a marcasite-type iron diphosphide(0 1 0) slab (t_film = 11.3 Å) was studied in PET-OMat-S (machine-learned potential), where its surface energy equals 1.67 J/m².
an orthorhombic MoPt2(0 1 0) slab [Immm, orthorhombic] (t_film = 5.9 Å) was studied in PET-MAD-S 1.6 (machine-learned potential), where its surface energy equals 2.98 J/m².
Within GGA-PBEsol, the (11-20) surface of Ga2NAs [P3m1] (5.4 Å film) is found to have a surface energy of 0.45 J/m².
an orthorhombic GaAl4As5(1 0 0) slab [Imm2, orthorhombic] (t_film = 8.1 Å) was studied in GGA-PBE, where its surface energy equals 0.68 J/m².
Within r²SCAN, an orthorhombic SnGeO4(0 1 0) slab [Cmmm, orthorhombic] (t_film = 13.1 Å) (remark: doubtful: it includes the strain energy of another functional's geometry) is found to have a surface energy of 1.30 J/m².
a tetragonal Cr2In(1 1 0) slab [I4/mmm, tetragonal] (t_film = 6.4 Å) was studied in GGA-PBEsol, where its surface energy equals 1.75 J/m².
Within PET-MAD-S 1.6 (machine-learned potential), the (100) surface of epsilon-Ag3Sn [Pmmn] (7.3 Å film) is found to have a surface energy of 0.72 J/m².
Within PET-OMAD-S (machine-learned potential), a (0 0 1) slab of cubic Na (sodium) [Pm-3n, cubic] (t_film = 14.1 Å) is found to have a surface energy of 0.22 J/m². In experiments on Na (bcc, Im-3m), the mean surface energy is 0.273 J/m² (polycrystal, ultrasonic measurement).
Within GGA-PBEsol, the (001) surface of rock-salt LaS [Fm-3m] (8.7 Å film) is found to have a surface energy of 0.64 J/m².
a rhombohedral PbCdSSe(11-20) slab [R3m, rhombohedral] (t_film = 4.0 Å) was studied in SevenNet-0 (machine-learned potential), where its surface energy equals 0.07 J/m².
Within GGA-PBEsol, a rocksalt indium nitride(0 0 1) slab (t_film = 14.0 Å) is found to have a surface energy of 0.93 J/m².
Within r²SCAN, the (100) surface of Cd2ZnTe3 [Imm2] (8.9 Å film) is found to have a surface energy of 0.27 J/m².
an orthorhombic InGaAlP3(1 1 0) slab [C222_1, orthorhombic] (t_film = 5.3 Å) was studied in GGA-PBEsol, where its surface energy equals 0.91 J/m².
Within vdW-DF-cx, a tetragonal HfCoNiSi2(1 0 0) slab [I-4m2, tetragonal] (t_film = 7.5 Å) is found to have a surface energy of 2.80 J/m².
Within PET-MAD-S 1.6 (machine-learned potential), a (11-20) slab of rhombohedral AgHF2 (silver bifluoride) [R-3m, rhombohedral] (t_film = 7.4 Å) is found to have a surface energy of 0.25 J/m².
Within PET-OMAD-S (machine-learned potential), a (0 1 0) slab of orthorhombic MoP2 (molybdenum diphosphide) [Cmc2_1, orthorhombic] (t_film = 5.6 Å) is found to have a surface energy of 1.39 J/m².
Within LDA, an orthorhombic CoNi2Si6(1 1 0) slab [Immm, orthorhombic] (t_film = 12.3 Å) (remark: doubtful: it includes the strain energy of another functional's geometry) is found to have a surface energy of 1.52 J/m².
a monoclinic ZrWN2O2(0 1 0) slab [Pc, monoclinic] (t_film = 15.3 Å) was studied in GGA-PBE, where its surface energy equals 0.32 J/m².
Within GGA-PBEsol, the (110) surface of AuIn4 [Ccce] (11.3 Å film) is found to have a surface energy of 0.62 J/m².
a tetragonal Mg2SnZnO4(1 1 0) slab [I4mm, tetragonal] (t_film = 10.9 Å) was studied in GGA-PBE (remark: doubtful: it includes the strain energy of another functional's geometry), where its surface energy equals 0.24 J/m².
an orthorhombic In3PAsSb(1 0 0) slab [Imm2, orthorhombic] (t_film = 8.9 Å) was studied in PET-OMAD-S+D3(BJ) (machine-learned potential), where its surface energy equals 0.74 J/m².
Within PET-MAD-S 1.6+D3(BJ) (machine-learned potential), an orthorhombic Sr3P4(0 1 0) slab [Fdd2, orthorhombic] (t_film = 4.3 Å) is found to have a surface energy of 0.73 J/m².
a hexagonal Ru2B3(10-10) slab [P6_3/mmc, hexagonal] (t_film = 7.5 Å) was studied in r2SCAN+D3(BJ)-ATM, where its surface energy equals 2.92 J/m².
The (100) surface of HfO2 [P42/nmc] (7.2 Å film) was studied in LDA (remark: doubtful: it includes the strain energy of another functional's geometry), where its surface energy equals 1.43 J/m².
Within GGA-PBE, a hexagonal PtAs(11-20) slab [P6_3/mmc, hexagonal] (t_film = 7.8 Å) (remark: doubtful: it includes the strain energy of another functional's geometry) is found to have a surface energy of 0.49 J/m².
Within GGA-PBEsol, a hexagonal VMoN2(11-20) slab [P-6m2, hexagonal] (t_film = 6.9 Å) is found to have a surface energy of 2.76 J/m².
a hexagonal CsLiS(11-20) slab [P6_3/mmc, hexagonal] (t_film = 4.3 Å) was studied in PET-OMAD-S (machine-learned potential), where its surface energy equals 0.30 J/m².
a tetragonal Sr2GaSbO6(1 0 0) slab [I4/m, tetragonal] (t_film = 11.0 Å) was studied in r2SCAN+D3(BJ) (remark: doubtful: it includes the strain energy of another functional's geometry), where its surface energy equals 1.62 J/m².
a monoclinic HfTi2(1 1 0) slab [C2/m, monoclinic] (t_film = 8.8 Å) was studied in PET-OMat-S (machine-learned potential), where its surface energy equals 1.71 J/m².
an orthorhombic IrMoO5(0 1 0) slab [Amm2, orthorhombic] (t_film = 5.9 Å) was studied in GGA-PBE, where its surface energy equals 0.71 J/m².
a rhombohedral TiAlO3(11-20) slab [R3c, rhombohedral] (t_film = 9.8 Å) was studied in MACE-MPA-0 (machine-learned potential), where its surface energy equals 1.20 J/m².
Within GGA-PBEsol, a trigonal Ga2AlPSb2(11-20) slab [P3m1, trigonal] (t_film = 8.4 Å) is found to have a surface energy of 0.53 J/m².